Calculated properties

At the r2SCAN with semicore states level, a Ga atom (bonded to 5 O at 1.86 to 2.11 Å) in amorphous InGaZnO4 (defect-free, quenched sample 6) (remark: such values missed their lab check; a learned potential made the glass) shows a ⁷¹Ga quadrupolar coupling constant C_Q of 23.9 MHz.